When a neutral Ba self-interstitial (Baᵢ) in Ba₅Ge₂Bi (I4/mcm, no. 140) (32-atom supercell, referenced to the pure elements) is calculated with DFT (PBEsol), the formation energy is 1.32 eV. We ran r2SCAN meta-GGA on TiAg3 (Fm-3m) and found that its density of states within about 0.4 eV of the Fermi level is 0.801 states/eV per atom.